First-principles data

Q: What does G₀W₀@HSE06 give for half-Heusler LiMgBi (start: HSE06)?
A: The least direct gap by G0W0 from HSE06 is 1.51 eV and the excess of the least direct gap over the band gap by G0W0 from HSE06 is 0.00 eV.
Experiment gives LiMgBi (F-43m) a band gap of 0.4 eV (antifluorite type).